First-principles data

Ba2Cu2Cd2S5 (C2/m), (10-1) surface by DFT-r2SCAN → valence band maximum below the vacuum level 4.5 eV
orthorhombic Ir3W2B5 (Imm2) by DFT-r2SCAN → formation energy per atom -0.4 eV atom⁻¹